Simulation summary

formula & space group & case & experiment & functional & remark & result \\
\hline
intermetallic Ta$_3$Nb$_8$ & C2/m & - & - & r²SCAN & - & mean density of states in a window of roughly ±0.4 eV centred on E$_F$ 1.357 states/eV per atom \\
intermetallic MnCo$_2$(010) surface & Cmcm & 6.3 Å slab & - & mBEEF & - & mean density of states in a window of roughly ±0.2 eV centred on E$_F$ 1.021 states/eV per atom; spin polarization P close to the Fermi level -49.13 %; maximum site-projected spin moment 3.277 Bohr magnetons \\
zinc chromium oxide Zn$_2$Cr$_3$O$_8$ & C2/m & - & - & HSE06 & doubtful & calculated E$_{gap}$ 1.0 eV \\
silver copper indium telluride AgCuIn$_2$Te$_4$ & I$\bar{4}$2m & - & - & PBEsol & - & calculated E$_{gap}$ (HOMO-LUMO) 0.000 eV \\
manganese zinc iron oxide MnZnFe$_4$O$_8$ & F$\bar{4}$3m & substitutional Pt impurity at the Fe site (Pt$_\text{Fe}$), on 1 of 8 sublattice sites & - & r²SCAN & doubtful: the average over energy may be far from the value at the Fermi level itself, and can even change the other way & mean density of states in a window of roughly ±0.4 eV centred on E$_F$ 0.268 states/eV per atom; spin polarization P close to the Fermi level -75.83 % \\
KReClF$_5$ & I4mm & - & - & r²SCAN & - & maximum site-projected spin moment 1.613 Bohr magnetons \\
ordered RbCl$_{0.8}$I$_{0.2}$(010) surface & C2/m & 9.4 Å slab & - & HSE12 & - & calculated E$_{gap}$ 4.9 eV \\
intermetallic Au$_2$Cu$_3$In(10$\bar{1}$0) surface & P$\bar{6}$2m & 4.2 Å slab & - & optPBE-vdW & - & work function Φ 4.9 eV \\
Ta2WVS8 & Imm2 & neutral Ta vacancy, 24-atom cell, from the pure elements & - & r2SCAN+rVV10+SOC & doubtful: it includes the strain energy of another functional's geometry & E$_{form}$ 5.8 eV \\
Sc$_5$GeSe$_5$(100) surface & C2/m & 11.4 Å slab & - & HSE06 & - & mean density of states in a window of roughly ±0.2 eV centred on E$_F$ 0.272 states/eV per atom \\
Al6PAs3Sb2 & Pm & neutral As vacancy (site 2 of 3), 24-atom cell, from the pure elements & - & PBEsol & - & E$_{form}$ 3.3 eV \\
lanthanum nickel silicide LaNi$_6$Si$_4$ & P$\bar{6}$m2 & - & - & LDA & - & mean density of states in a window of roughly ±0.4 eV centred on E$_F$ 0.572 states/eV per atom \\
yttrium rhodium silicide Y$_2$RhSi$_3$ & P6$_3$/mmc & - & - & r²SCAN & - & E$_f$ -1.0 eV per atom \\
intermetallic Pt$_2$AuCu & R$\bar{3}$m & - & - & PET-OMAD-S (machine-learned potential) & - & V/N 15 Å³/atom \\
intermetallic Ta$_3$Mo$_2$Rh & P4/mmm & - & - & r²SCAN & - & mean density of states in a window of roughly ±0.2 eV centred on E$_F$ 0.614 states/eV per atom \\
Ir4Rh4Zn4Al3In & P-42m & - & - & MACE-MPA-0 (machine-learned potential) & - & V/N 14 Å³/atom \\
Au2CuSn & R3m & Li substituting for Au (10-fold site), 1 in 16 & - & PBEsol & - & mean density of states in a window of roughly ±0.4 eV centred on E$_F$ 0.325 states/eV per atom \\
La2PtCu3Al4 & C222 & Sn substituting for Al (site 2 of 3), 1 in 12 & - & PBEsol & - & energy of substitution -0.3 eV \\
copper chromium selenide Cu$_2$CrSe$_4$ & - & substitutional Al impurity at the Cu site (Al$_\text{Cu}$) in a sheet, on 1 of 8 sublattice sites & - & HISS & doubtful & calculated largest gap near E$_F$ 0.642 eV; calculated E$_{gap}$ (HOMO-LUMO) 0.467 eV \\
cubic scandium oxide & Ia$\bar{3}$ & substitutional Gd impurity at the Sc site (Gd$_\text{Sc}$) (site 1 of 2), on 1 of 16 sublattice sites & undoped Sc2O3 (Ia-3): band gap = 5.9 eV (single crystal) & HSE12s & - & calculated largest gap near E$_F$ 6.030 eV; calculated E$_{gap}$ (HOMO-LUMO) 6.030 eV; cell spin magnetic moment 7 Bohr magnetons; maximum site-projected spin moment 6.939 Bohr magnetons \\
Mg$_2$C$_3$ (magnesium sesquicarbide) & C2/m & (010) surface plane, 14.0 Å slab & - & HSE06 & - & calculated minimum vertical band gap 2.633 eV \\
HgS (mercury sulfide) & C2 & - & HgS (phase not stated): density = 7.73 g/cm³ & PBEsol & - & a 7.175 Å; b 4.143 Å; lattice constant c 9.415 Å; ρ 8.281 g/cm^3; mean nearest-neighbour distance 2.397 Å; average nearest-neighbor distance around S (CN = 4) 2.718 Å \\
Pd2CdIn5 & Amm2 & - & - & r²SCAN & - & E$_f$ -0.3 eV per atom \\
InAlPSb(11$\bar{2}$0) surface & R3m & 8.4 Å slab & - & HSEsol+SOC & - & calculated E$_{gap}$ 1.4 eV \\